HSE06 hybrid DFT predicts that interstitial O near the interface of Al2O3 on 4H-SiC(0001) (5.0 Å into the 4H-SiC from interface 2, the C face, (000-1), of 4H-SiC against Al2O3, bonded to 1 C + 2 Si at charge +2, bonded to 3 Si at charge -2) (remark: one site in one model; shallow levels aren't counted; involves a charge that breaks a bond of the interface's own) has a lowest-formation-energy charge state with the Fermi level at the valence band edge of 4H-SiC of 1 e and a q at EF = E_CBM (4H-SiC) of -2 e.